compound & space group & system & expt. & functional & remark & result \\
\hline
KCu4S3 & P4/mmm & - & - & OFR2 & doubtful: the average over energy may be far from the value at the Fermi level itself, and can even change the other way & electronic DOS in a window of about ±0.2 eV centered on the Fermi energy 0.512 states/eV per atom \\
orthorhombic ordered Ga$_{0.75}$Al$_{0.25}$P$_{0.5}$As$_{0.5}$ & Fmm2, orthorhombic & strained +1.8% in shear between [010] and [001] & - & GGA-PBEsol & doubtful & low-frequency dielectric constant 13.2 \\
vacancy-ordered double perovskite Cs2HfBr6 & Fm-3m & - & - & HISS & - & theoretical minimum vertical band gap 5.055 eV \\
B2 FeSi & - & -1% (110) biaxial strain & FeSi (cubic): band gap 0.06 eV (approximate, at or below 100 K; gap disappears on warming) & HSE & - & theoretical band gap 0.00 eV \\
K2PtSb2 & Cmcm & - & - & r2SCAN+SOC & - & ΔE$_{f}$ -0.56 eV/atom \\
cubic ordered Mg$_{0.75}$Zn$_{0.25}$Se & P$\bar{4}$3m, cubic & - & - & MACE-MPA-0 (machine-learned potential) & - & longitudinal wave speed c$_{L}$ in a polycrystal 4.574 km/s; isotropic aggregate V$_{S}$ 2.330 km/s; Debye temperature Θ$_{D}$ from the average sound velocity 261.4 K \\
trigonal GaIn$_{2}$NSb$_{2}$ & P3m1, trigonal & +1.5% (11$\bar{2}$0) biaxial strain & - & GGA-PBEsol & - & average volume per atom 26.0 Å³/atom \\
triclinic Ga$_{2}$Si$_{2}$S$_{3}$O$_{3}$ & P1, triclinic & - & - & r2SCAN+D3(BJ)-ATM & - & effective mass of electrons 0.64 mₑ \\
InGa2P2As & I-4m2 & - & - & GFN1-xTB (tight binding) & - & B$_{0}$ 70 GPa \\
tetragonal NaK$_{2}$PO$_{4}$ & I$\bar{4}$, tetragonal & - & - & r²SCAN & - & effective mass of electrons 0.50 mₑ \\
cubic InAgCsFrCl$_{6}$ & F$\bar{4}$3m, cubic & - & - & GGA-PBEsol & - & effective mass of electrons 0.26 mₑ \\
tetragonal ZnAgCuSiTe$_{4}$ & I$\bar{4}$, tetragonal & - & - & HSE & - & theoretical band gap 1.00 eV \\